{"compound": "amorphous SiO2 with 4.1 OH per 100 Å² of surface", "system": "reaction O-[C3H9Si]* + Hf(NEtMe)4 → O-Hf(NEtMe)3* + [C3H9Si]NEtMe (Hf(NEtMe)4 = tetrakis(ethylmethylamido)hafnium) at a full inhibitor layer of (dimethylamino)trimethylsilane (bound by SiMe3(NMe2) + H* → SiC3H9* + C2H7N; 2.8 per nm²), less one molecule per cell,, in-plane cell area 1.45 nm², pressure of the gas 10 Pa", "method": "transition-state theory on optB88-vdW//r2SCAN+rVV10", "remark": "not checked against measurements; one patch of a glass that a learned potential made; the slab has a lower form; with estimated vibrations", "log10 of the rate constant from the adsorbed state in s⁻¹ at 250 °C": -15.0}
{"compound": "amorphous TiO2 with 4.1 OH per nm²", "system": "reaction butanal → butanal* (bound by its C and its O), 1.46 nm² cell", "method": "r2SCAN+rVV10", "remark": "one patch of a glass that a learned potential made", "C–O bond length of the newly formed bond in the product [Å]": 1.55, "O–Ti bond length of the newly formed bond in the product [Å]": 1.88}
{"compound": "bare C54-TiSi2(001)", "system": "surface Ti atom (bonded to 8 Si, and to Cl of the adsorbate; level with the adsorbate-free surface's top heavy atom; one of 3 alike) beside intact adsorbed Si2Cl6, coverage 0.64 per nm²", "method": "RPBE ΔSCF on r2SCAN+rVV10 geometries", "remark": "its lab check passed, but had no case like this; the thin slab distorts; the surface is metastable, as it has a lower form; partly dissociated, with a bond stretched by over 18%; at best metastable, as a reacted form is lower; a bond of the surface opens", "Ti 2p3/2 BE shift from the substrate signal [eV]": 0.54}
{"compound": "amorphous indium gallium zinc oxide with an atomic ratio of In:Ga:Zn = 2:3:1", "system": "Ga atom (bonded to 5 O; 2.74 Å from the defect) at an O vacancy holding one H (charge -1; as H on metal; the missing O was bonded to 1 In and 2 Ga; nearest metals Ga at 1.6 Å, Ga at 2.2 Å, In at 2.5 Å, Ga at 2.7 Å and Ga at 3.5 Å)", "method": "HSE06 on r2SCAN geometries", "remark": "such values missed their lab check; a learned potential made the glass; it may ionize in a larger cell; metals trap two of the electrons, and in HSE06 such forms are almost never as stable as charge +1", "⁷¹Ga quadrupole coupling constant (C_Q) [MHz]": 10.7}
{"compound": "adsorbate-free Ge(001)-(2×1)", "system": "reaction SiH3CH3(g) → SiH2CH3* + H* (dissociative adsorption) at neighbouring atoms of two dimers in one row (bare Ge and bare Ge), 2.56 nm² slab cell", "method": "rev-vdW-DF2//r2SCAN+rVV10", "remark": "not checked against measurements", "precursor-state adsorption energy before reaction (negative = bound) [eV]": -0.40, "energy of the product relative to the separated reactants [eV]": -1.09}
{"compound": "fluorinated m-HfO2(-111) (18.3 F/nm²) with adsorbed MoOCl4", "system": "molecular adsorbate, areal density 0.76 nm⁻²", "method": "RPBE-D3//r2SCAN+rVV10", "remark": "not checked against measurements; the surface is metastable, as it has a lower form", "adsorption energy E_ads (negative = exothermic) [eV]": -0.61}
{"compound": "β-Ga2O3", "system": "diffusion of O-site F via O vacancies, path: the lowest for long-range travel along one line, charge +1", "method": "DFT (r2SCAN)", "remark": "a rival form or path lies close; not checked against measurements", "volume of migration, defined as +∂E_m/∂p [Å^3]": 4.5, "rate of change of the diffusion barrier with equibiaxial tensile strain in the (001) plane [meV/%]": -127, "slope of the hopping barrier versus tensile strain for uniaxial loading along [100] [meV/%]": 108}
{"compound": "loss of one H atom from adsorbed CH3CH(CH3)NC(CH3)NC(CH2)CH3 to the Cu(111) surface, leaving CH3CH(CH3)NC(CH3)NC(CH2)CH2* and H*", "method": "harmonic transition-state theory on rev-vdW-DF2", "remark": "this method missed its lab check on barriers", "log10 of the rate constant of the forward reaction in s⁻¹ at 200 °C": 3.3, "log10 of the rate constant of the forward reaction in s⁻¹ at 300 °C": 5.0, "log10 of the rate constant of the forward reaction in s⁻¹ at 400 °C": 6.2, "log10 of the reverse rate coefficient in s⁻¹ per surface site at 300 °C, for unit coverages of the reacting species": 7.3}
{"compound": "solution-phase step [Mn(H2O)6]²⁺ + NH3 → [Mn(NH3)(H2O)6]²⁺ (solvent: water)", "method": "r2SCAN-D4/SMD//B3LYP-D4 with no outer waters", "remark": "the same calculation in ωB97M-V/SMD missed its lab check; the method's mean absolute error on like measurements is 8.8 log units", "log₁₀ K_bind (25 °C)": 0.4}
{"compound": "tetragonal GeO2", "system": "N-H pair (N_O–H_i), lowest-energy configuration for each charge state", "method": "hybrid DFT (HSE06)", "remark": "not checked against measurements", "relaxation volume in charge state +1 with the Fermi level at the valence band maximum [Å^3]": 5.1, "relaxation volume for q = +1, E_F at the CBM [Å^3]": 13.6}
{"compound": "initially bare Al(100), after adsorbing 12.6 F per nm²", "system": "reaction HF(g) → F(surface) + 1/2 H2(g), 1.27 nm² cell", "method": "rev-vdW-DF2//r2SCAN+rVV10", "remark": "r2SCAN+rVV10 missed its lab check; a rebuilt layer, which a real surface needn't reach", "mean differential reaction energy over the range from zero to this coverage [eV]": -1.91}
{"compound": "CH3CH2CH2CH2 adsorbed on Al/Sc-terminated Al3Sc(111)", "method": "rev-vdW-DF2", "shortest C–Al bond length between adsorbate and surface [Å]": 2.14, "shortest C–Sc bond length between adsorbate and surface [Å]": 2.42, "shortest H–Sc bond length between adsorbate and surface [Å]": 2.22, "maximum C-C bond length within the adsorbate [Å]": 1.53}
{"compound": "the reaction NHNH* → 2 NH* on Hf/N-terminated HfN(100)", "method": "harmonic transition-state theory on RPBE//rev-vdW-DF2", "remark": "the program warned about an electronic state", "log10 of the rate constant of the forward reaction in s⁻¹ at 200 °C": 0.8, "log10 of the rate constant of the forward reaction in s⁻¹ at 300 °C": 3.0, "log10 of the rate constant of the forward reaction in s⁻¹ at 400 °C": 4.5, "log10 of the reverse rate coefficient in s⁻¹ per surface site at 300 °C, for unit coverages of the reacting species": -6.0, "log10 of the reaction probability per gas-surface collision at 300 °C": 0.0}
{"compound": "B4 OZn", "system": "vacancy-vacancy pair (Vac_O–Vac_Zn), charge +2, spin 1, about Cs symmetry, nucleus: O with 4 Zn at 1.95 to 1.98 Å, 3.04 Å from the atom with the most spin, mean of 2 alike, the lower in isotropic coupling's size of 2 such", "method": "DD-PBE0 on HSE06 geometries", "isotropic hyperfine parameter a for ¹⁷O [MHz]": -1.72, "anisotropic part b of the ¹⁷O hyperfine interaction (A∥ = a_iso + 2b) [MHz]": -2.98, "oxygen-17 quadrupole coupling constant (QCC) [MHz]": -0.68, "Voronoi spin population of the atom [electrons]": 0.032}
{"compound": "Co", "space_group": "Fm-3m", "system": "free-standing [110] NW (diameter 0.46 nm), periodic cell containing 4 atoms", "method": "DFT-PBEsol", "maximum atomic magnetic moment [μB]": 1.83, "lowest signed atom-resolved magnetic moment (positive along the largest moment) [μB]": 1.80, "net magnetic moment per 4-atom cell (sum of atomic moments) [μB]": 7.26}
{"compound": "AlN:Y (25 cat%), layered hexagonal structure with the layers fixed flat", "system": "σ = 0, single SQS configuration, Al36Y12N48", "method": "HSE06 on r2SCAN+rVV10 geometries", "remark": "this method missed its lab check", "calculated electronic band gap (counting any defect levels) [eV]": 2.76}
{"compound": "indium gallium oxide (amorphous, 1 In per 1 Ga)", "system": "Ga atom (bonded to 4 O; 3.03 Å from the defect) at interstitial H (charge +1; as a hydroxyl; nearest metals In at 2.6 Å, In at 2.7 Å, In at 2.7 Å, In at 3.0 Å and Ga at 3.0 Å)", "method": "HSE06 on r2SCAN geometries", "remark": "such values missed their lab check; a learned potential made the glass; includes a lasting rearrangement of the glass", "⁷¹Ga quadrupole coupling constant (C_Q) [MHz]": 26.4}
{"compound": "slab model of the orthorhombic Pca21 ZrO2 (110) surface (free-standing, 8 cation layers)", "system": "c-axis polarization, 3 HF added to each side of the slab, in-plane cell area 37 Å²", "method": "r2SCAN+rVV10", "remark": "not checked against measurements; sensitive to the arrangement of H; the k-mesh can miss a band edge", "electron affinity from the bulk CBM, averaged over both surfaces [eV]": 3.49}
{"compound": "uncovered Pt(111) substrate", "system": "one impact of a neutral 6.8 eV Xe atom, incident angle 45° (0° = normal), undeflected path 1.53 Å from one Pt and 1.54 Å from a second, both in the topmost layer, sample at 0 K", "method": "r2SCAN molecular dynamics", "remark": "one trajectory, not a mean", "kinetic energy of the remaining atoms at the end of the simulation (424 fs) [eV]": 0.79, "ΔE_pot(t_end = 424 fs) [eV]": 1.08, "energy transferred to the surrounding solid, modelled by damping, over the full 424 fs trajectory [eV]": 0.83}
{"compound": "nitrogen-on-oxygen substitutional defect in amorphous indium-gallium-zinc oxide (In:Ga:Zn molar ratio of 1:3:2)", "system": "original O-site coordination: 1 Ga + 2 In at 1.87, 2.07 and 2.07 Å, respectively", "method": "HSE06 (relaxed in HSE06)", "remark": "a learned potential made the glass; not checked against measurements, and a related check on crystals missed; the RPA puts such levels lower in energy; one site in one model", "(+1/-1) thermodynamic transition level below the conduction band edge [eV]": 1.30}
{"compound": "reaction Ir(MeCp)(chd)* + O* → Ir(chd)* + cyclo[C(CH3)(O)CHCHCHCH]* on Ir(111)", "system": "chd: 1,3-cyclohexadiene", "method": "r2SCAN+rVV10//rev-vdW-DF2", "remark": "the same calculation in rev-vdW-DF2 missed its lab check; the path may rise further; only an estimate, as no saddle converged", "reaction barrier referenced to the separately adsorbed reactants [eV]": 0.61}
{"compound": "alpha-Al2O3", "space_group": "R-3c", "system": "Fe interstitial (Fe_i), charge +1, spin 3/2, about Ci symmetry, nucleus: Al with 6 O at 1.83 to 2.03 Å, 2.82 Å from the atom with the most spin, mean of 2 alike", "method": "DD-PBE0 on HSE06 geometries", "²⁷Al quadrupolar coupling constant [MHz]": 1.95, "Voronoi spin population of the atom [electrons]": -0.001}
{"compound": "formation of WH(SiH3O)F4 from WOF4 and SiH4 via gas-phase addition", "method": "PBE0-D3(BJ)//ωB97X-D3(BJ)", "remark": "not checked against measurements", "Δ_rH(298 K) [kJ mol⁻¹]": 14.3}
{"compound": "HfCl4 adsorbed at the bare (100) facet of NiO", "system": "molecular adsorbate, areal density 0.73 nm⁻²", "method": "HSE06-D3//r2SCAN+rVV10", "remark": "not checked against measurements; no Hubbard U", "adsorption energy E_ads (negative = exothermic) [eV]": -2.94}
{"compound": "tetragonal BaTiO3", "space_group": "P4mm", "system": "Mo on Ba's site", "method": "G0W0@r2SCAN + r2SCAN relaxation energies", "remark": "the perfect host is probably unstable at 0 K; less sure for a partly filled d or f shell; a charge may not be stable; the host's gap is unsure; not converged with the cell's size; not checked against measurements", "(+4/+3) thermodynamic transition level above the valence band edge [eV]": 1.59}
{"compound": "carbon interstitial impurity at the (101) twin interface in MnP-type NiSi", "system": "solute concentration at the boundary of 1 atom/1.01 nm²", "method": "RPBE", "remark": "not checked against measurements", "ΔE_seg for the preferred segregation site, vs an interstitial site in bulk NiSi (<0 = bound) [eV]": -1.15}
{"compound": "indium zinc oxide (amorphous, 1 In per 1 Zn)", "system": "O atom (bonded to 3 In; 3.77 Å from the defect) at an O vacancy (charge 0; the missing O was bonded to 4 In; nearest metals In at 1.7 Å, In at 2.2 Å, In at 2.3 Å, In at 2.6 Å and Zn at 3.1 Å)", "method": "LAK on r2SCAN geometries", "remark": "such values missed their lab check; a learned potential made the glass; includes a lasting rearrangement of the glass", "¹⁷O QCC (C_Q) [MHz]": 5.06}
{"compound": "NiCl2 (10-14)", "system": "reaction Ni* + Cl* + NH3(g) → Ni(NH2)* + HCl(g) at a top Ni atom (originally bonded to 5 Cl), lateral cell area of 1.44 nm²", "method": "rev-vdW-DF2//r2SCAN+rVV10", "remark": "not checked against measurements; its electronic state is in doubt", "ΔE_uptake of the ligand [eV]": 0.68}
{"compound": "monoclinic (P21/c) HfO2 with Ba on 3.12% of the cation sites and Nb on 6.25% of the cation sites", "system": "stress-free, one quasi-random Hf29Nb2BaO64 cell", "method": "r2SCAN+rVV10", "mean Born dynamical charge of Nb [e]": 6.14, "mean Born dynamical charge of Hf [e]": 5.18, "mean Born dynamical charge of Ba [e]": 2.88, "mean Born dynamical charge of O [e]": -2.58}
{"compound": "gaseous MoOCl(OMe)⁻", "system": "doublet, anion of: chloro(methoxo)oxomolybdenum", "method": "B2GP-PLYP-D3(BJ)//ωB97X-D3(BJ)", "E_elec(S = 3/2) − E_elec(S = 1/2) [eV]": 0.37}
{"compound": "one Ir atom on free-standing monolayer 1H-MoS2 with one S vacancy in the upper face", "system": "at the transition state for passing through", "method": "r2SCAN+rVV10", "Δz from the sheet mid-plane (positive upward) [Å]": -0.65, "atoms-in-molecules (AIM) charge on Ir [e]": -0.17, "Hirshfeld magnetic moment of Ir [μB]": 0.11, "total spin moment of the cell [μB]": 1, "minimum Ir–S distance [Å]": 2.20, "minimum Ir–Mo distance [Å]": 2.37}
{"compound": "Ru(0001), with a quarter layer of O in hcp hollows (2×2)", "system": "C atom (bonded to H, 2 C and Mg; one of 5 alike) of intact adsorbed MgCp2, coverage 0.99 per nm²", "method": "r2SCAN+rVV10", "remark": "partly dissociated, with a bond stretched by over 18%", "length of the C–H bond [Å]": 1.08, "smallest bonded C–C distance [Å]": 1.40, "longest C–C bond length [Å]": 1.43, "length of the C–Mg bond [Å]": 2.39, "height above the topmost non-hydrogen atom of the adsorbate-free surface [Å]": 3.3}